hydroxylated (101) face of α-cristobalite SiO₂ with 4.9 OH nm⁻² present as single silanols, band of the Mo-N stretch of N bonded to two C and Mo (one mode per cell) at the reacting site after the step O-H* + Mo(NtBu)2(NMe2)2 → O-Mo(NtBu)2(NMe2)* + HNMe2, 1.6 nm² supercell
functional: r²SCAN+rVV10
remark: such values missed their lab check in r2SCAN+rVV10; the product may have lower forms
harmonic vibrational wavenumber ν̃: 591 cm-1
vibrational wavenumber in the harmonic approximation with hydrogen exchanged for deuterium: 534 cm-1

3C-SiC (F4̄3m, no. 216), carbon-carbon pair (CSi–CSi), 3C polytype, charge +2, Cs symmetry, local vibrational mode: the 5th highest of 6, mostly of atoms other than the defect's C and C, in a phonon gap
functional: r²SCAN
remark: its lab check passed, but had no case like this; the structure may be metastable in r2SCAN
ω_harm: 697 cm-1

HfO₂ (Pca2₁, no. 29), carbon-silicon pair (CO–SiHf), charge +1, at a 4-fold site of O, C1 symmetry, local vibrational mode: the 3rd highest of 4
functional: PBEsol at r²SCAN's lattice
remark: its lab check passed, but had no case like this
ω_harm: 826 cm-1

β-phase Si₃N₄ (0001) surface with areal densities of 6.0 NH₂/nm² and 6.0 NH/nm², band of the Si-N stretch of NH2 bonded to Si (mixed with the motion of the slab's own bonds; 4 modes per cell) at the reacting site before the step N-H* + Hf(MeCp)2Me(OMe) → N-Hf(MeCp)2(OMe)* + CH4, 1.5 nm² supercell
functional: GGA-PBEsol
remark: such values missed their lab check in r2SCAN+rVV10
intensity-weighted band centre (harmonic): 827 cm-1

bare Ru(0001), band of the skeletal bend at Ru bonded to C and 9 Ru (mixed with the skeletal bend at CH2 bonded to C and three Ru; antisymmetric Ru-C stretch of CH2 bonded to C and three Ru; one mode per cell) at the reacting site before the step ZnEt* → Zn* + Et* (earlier: ZnEt2 dissociates at its bond to Et), 1.0 nm² cell
functional: GGA-PBEsol
remark: such values missed their lab check in r2SCAN+rVV10
harmonic vibrational wavenumber ν̃: 332 cm-1

zinc blende SiGe (F4̄3m, no. 216), boron-vacancy pair (BSi–VSi), an ordered alloy, charge 0, Cs symmetry, local vibrational mode: the 2nd highest of 3
functional: RPBE at r²SCAN's lattice
remark: the cell may be too small; may depend on the cell's size and k-points
ω_harm: 558 cm-1

wurtzite AlN (P63mc), Li on Al's site next to Si on Al's site, charge 0, C1 symmetry, local vibrational mode: the 2nd highest of 2, mainly a stretch of N-Li, in a phonon gap
functional: PBEsol at r²SCAN's lattice
remark: its lab check passed, but had no case like this
ω_harm: 581 cm-1

monoclinic ZrO₂, carbon-gallium pair (CO–GaZr), charge +3, at a 3-fold site of O, C1 symmetry, local vibrational mode: the 2nd highest of 3
functional: RPBE at r²SCAN's lattice
remark: its lab check passed, but had no case like this
ω_harm: 1395 cm-1

wurtzite GaN (P6₃mc, no. 186), aluminum-boron pair (AlGa–BGa), charge +1, Cs symmetry, local vibrational mode: the 3rd highest of 10 found about its light atoms, mostly of atoms other than the defect's B and Al
functional: r²SCAN
remark: further local modes may be missing
ω_harm: 803 cm-1

amorphous InGaZnO₄ slab bearing 6.9 OH per square nanometer of surface, band of the bend of OH bonded to Ga and In (one mode per cell) at the reacting site before the step O-H* + SiH3(NiPr2) → O-SiH3* + HNiPr2, 1.2 nm² supercell
functional: r²SCAN+rVV10
remark: such values missed their lab check in r2SCAN+rVV10; one small patch, and a learned potential made the glass
harmonic vibrational wavenumber ν̃: 947 cm-1
vibrational wavenumber in the harmonic approximation with hydrogen exchanged for deuterium: 714 cm-1

sphalerite-type ZnS(110) with a 2:1 mix of molecular and dissociated (SH + H) H₂S, totaling one molecule per surface Zn, band of the scissor of SH2 bonded to Zn (3 modes per cell) at the reacting site before the step S-H* + MoO2Cl2 → S-MoO2Cl* + HCl, 1.2 nm² supercell
functional: GGA-PBEsol
intensity-weighted band centre (harmonic): 1087 cm-1

bare Ir(111), band of the bend of IrH bonded to 9 Ir (the lower in wavenumber of 2 such; one mode per cell) at the reacting site before the step Me* + H* → CH4 (earlier: CH4 dissociates at a bond to H), 1.0 nm² cell
functional: GGA-PBEsol
remark: such values missed their lab check in r2SCAN+rVV10
harmonic vibrational wavenumber ν̃: 367 cm-1

Ge-I, nitrogen-tin pair (NGe–SnGe), at the measured lattice, charge 0, C3v symmetry, local vibrational mode: the 2nd highest of 2, 2-fold degenerate
functional: RPBE
harmonic vibrational frequency (64-site supercell, single k-point): 374 cm-1

uncovered (111) face of copper, band of the rock of CH3 bonded to N (the highest in wavenumber of 3 such; one mode per cell) at the reacting site after the step SiMe3(NMe2) → SiMe3* + NMe2*, 0.9 nm² supercell
functional: rev-vdW-DF2
remark: such values missed their lab check in r2SCAN+rVV10; the product may have lower forms
harmonic vibrational wavenumber ν̃: 1174 cm-1

H/Si(001)-(2×1) (fully covered apart from the reacting sites), band of the antisymmetric deformation of SiH3 bonded to Si (2 modes per cell) at the reacting site after the step SiH3CH3(g) → SiH3* + CH3* (at the two atoms of one dimer (bare Si and bare Si)), 2.4 nm² supercell
functional: r²SCAN+rVV10
remark: the product may have lower forms
intensity-weighted band centre (harmonic): 937 cm-1
vibrational wavenumber in the harmonic approximation with hydrogen exchanged for deuterium: 671 cm-1

uncovered (111) face of rhodium, band of the symmetric Rh-F stretch of F bonded to three Rh (one mode per cell) at the reacting site before the step F* + BF2* → BF3 (earlier: BF3 dissociates at its bond to F), 1.0 nm² supercell
functional: GGA-PBEsol
remark: such values missed their lab check in r2SCAN+rVV10
harmonic vibrational wavenumber ν̃: 363 cm-1

hydroxylated MgO(111), with 13.1 bridging OH per nm², band of the symmetric C-H stretch of CH3 bonded to N (one mode per cell) at the reacting site after the step O-H* + Hf(NMe2)4 → O-Hf(NMe2)3* + HNMe2, 0.9 nm² cell
functional: GGA-PBEsol
remark: such values missed their lab check in r2SCAN+rVV10; the product may have lower forms
harmonic vibrational wavenumber ν̃: 2836 cm-1

bare Al(111), band of the Mo-C stretch of C bonded to Mo and O (one mode per cell) at the reacting site after the step Mo(CO)6 → Mo(CO)5* + CO*, 1.1 nm² cell
functional: r²SCAN+rVV10
remark: such values missed their lab check in r2SCAN+rVV10; the product may have lower forms
harmonic vibrational wavenumber ν̃: 407 cm-1

C-type Y₂O₃, aluminum-oxygen pair (Al(Y)–Oᵢ), charge -2, C1 symmetry, local vibrational mode: the 3rd highest of 5, mainly a stretch of O-Al
functional: RPBE at r²SCAN's lattice
remark: its lab check passed, but had no case like this
ω_harm: 691 cm-1

α-Al₂O₃, calcium-silicon pair (CaAl–SiAl), charge -2, C1 symmetry, local vibrational mode: the only one, mainly a stretch of O-Si
functional: RPBE at r²SCAN's lattice
remark: its lab check passed, but had no case like this
ω_harm: 924 cm-1

ZnTe (F-43m), Cl on Te's site next to a vacancy of Zn, charge -1, C3v symmetry, local vibrational mode: the only one, mostly of atoms other than the defect's Cl, in a phonon gap
functional: r²SCAN
remark: its lab check passed, but had no case like this
ω_harm: 149 cm-1
harmonic vibrational frequency (64-site supercell, single k-point): 150 cm-1
ν̃_harm (³⁵Cl → ³⁷Cl at the defect's Cl): 149 cm-1